Simulation summary

Task: estimate the r2SCAN with a full core hole result for an O atom (of a hydroxyl; neighbours Zn at 2.03 Å (which has 4 O), Ga at 2.09 Å (5 O), Zn at 2.09 Å (4 O); H at 0.973 Å; 0.97 Å from the defect) at interstitial H (charge +1; as a hydroxyl; nearest metals Ga at 2.3 Å, Zn at 2.5 Å, Zn at 2.5 Å, Ga at 2.9 Å and Ga at 3.1 Å) in amorphous Ga-Zn oxide (Ga:Zn = 2:1) (1 eV broadening, energy scale calibrated to ZnO's measured peak) (remark: such values missed their lab check; a learned potential made the glass).
Answer: oxygen K-edge photoabsorption onset (defined by σ reaching 0.25 Mb) 533.84 eV, O K-edge XAS centroid (528–548 eV) 539.45 eV, energy of the 1st of 3 peaks in the oxygen K-edge X-ray absorption spectrum 536.3 eV, absorption peak position E_peak at the O K edge (peak 2 of 3) 539.7 eV and O K-edge absorption peak energy (3rd of 3 peaks) 545.4 eV

Q: What does r2SCAN on HSE06 geometries give for interstitial Ru in α-Al2O3 in R-3c (charge -1, spin 1/2, about C1 symmetry, nucleus: O with 3 Al at 1.86 to 2.01 Å and 1 Ru at 2.01 Å, 2.01 Å from the atom with the most spin) (remark: this charge is never the stable one; in a test radical the isotropic part was over 25% off the all-electron value)?
A: The isotropic part of the ¹⁷O hyperfine tensor is -4.86 MHz and the electron–nuclear dipolar coupling constant T for ¹⁷O (A∥ = A_iso + 2T) is -6.10 MHz.

Q: What does ωB97M-V//ωB97X-D3(BJ) give for the reactant complex of the gas-phase protolysis Cu(hfac)(vtms) + CH3OH → Cu(CH3O)(vtms) + Hhfac (singlet; Hhfac: hexafluoroacetylacetone (enol), hfac: hexafluoroacetylacetonate, vtms: vinyltrimethylsilane, SiC5H12) (remark: not checked against measurements)?
A: The enthalpy at 298 K with respect to the infinitely separated reactants is -32.7 kJ mol⁻¹.

Q: What does BEEF-vdW on rev-vdW-DF2 geometries give for an ordered monolayer of the alkyne C20H38 (R-C≡CH → RCC* + ½ H2, R = octadecyl) on pristine TiN(100) (coverage 3.2 molecules nm⁻², 2 per surface cell) (remark: this kind of calculation missed its lab check; such changes were mostly too negative)?
A: The change in work function after coating (Δφ) is 0.83 eV.

Q: What does transition-state theory on RPBE with PBEsol's prefactor give for a single manganese adatom at the B-type step edge, with its triangular microfacet, on palladium (111) (remark: the same calculation in r2SCAN+rVV10 missed its lab check on barriers; the slab's magnetism may be an artefact)?
A: The on-terrace surface-diffusion hopping rate per path at 25 °C is 3.6e+10 s⁻¹ and the on-terrace surface-diffusion hopping rate per path at 100 °C is 8.3e+10 s⁻¹.

Task: estimate the HSE06 on r2SCAN geometries result for a Zn atom (bonded to 4 O; 3.52 Å from the defect) at an O vacancy with one H 2.2 Å away (charge -1; as H on metal; the missing O was bonded to 2 In and 1 Zn; the metals nearest to the vacant site are Zn at 1.7 Å, In at 1.7 Å, In at 1.9 Å, Zn at 3.1 Å and Zn at 3.5 Å) in a-In-Zn-O (cation ratio In:Zn = 1:1) (remark: such values missed their lab check; a learned potential made the glass; it may ionize in a larger cell; metals trap two of the electrons, and in HSE06 such forms are almost never as stable as charge +1).
Answer: ⁶⁷Zn C_Q 44.4 MHz

Q: What does RPBE//rev-vdW-DF2 give for the step in which adsorbed NH3 and adsorbed O react to give adsorbed NH2 and adsorbed OH on Ir(100) (remark: not checked against measurements)?
A: The reaction energy at infinite separation of the adsorbed species is -0.26 eV.

Q: What does B3LYP-D4/C-PCM with no outer waters give for aqueous [WOF(OH)4]²⁻ (octahedral, doublet)?
A: The bond distance R(W–F) is 2.094 Å, the tungsten–oxo bond distance is 1.755 Å, the shortest tungsten–hydroxide bond length is 2.015 Å and the longest W–O(hydroxide) bond length is 2.070 Å.

Q: What does HISS give for a Si dangling bond (backed by three O) with added H near the interface of SiO2 on Si(001) under 1.5% biaxial compression (3.3 Å into the a-SiO2 from interface 2) (remark: one site in one model; shallow levels aren't counted; a lower structure may be missing)?
A: The defect charge stable across the Si bandgap is 0.00 e.

Task: estimate the r2SCAN with semicore states result for an O atom (bonded to 2 Ga and 2 Zn at 1.89 to 2.15 Å) in amorphous Ga-Zn oxide (Ga:Zn = 1:2) (defect-free, quenched sample 7) (remark: such values missed their lab check; a learned potential made the glass).
Answer: oxygen-17 quadrupolar coupling C_Q 4.37 MHz

Task: estimate the BEEF-vdW on rev-vdW-DF2 geometries result for an ordered monolayer of the phosphonic acid C11H26NO3P (R-PO(OH)2 → RPO3H* + ½ H2, R = 11-aminoundecyl) on clean Ag(111) single-crystal surface (remark: this kind of calculation missed its lab check).
Answer: grafting density σ with minimum energy per molecule (σ = 3.47, 3.97 or 4.63) 3.97 molecules/nm²

Q: What does HSE06 give for a Si atom (bonded to 3 O at 1.62 to 1.63 Å and 1 Si at 2.40 Å; 1.2 Å from the defect's centre; 2.9 Å into the amorphous SiO2 from the interface) at an O vacancy (charge 0; 1.9 Å into the amorphous SiO2 from the interface) in a stack of o-Hf0.5Zr0.5O2(100) on a-SiO2 (remark: one small model of the interface; the alloy is an ordered stand-in)?
A: The q_IAO(Si) in the ground state is 1.43 e.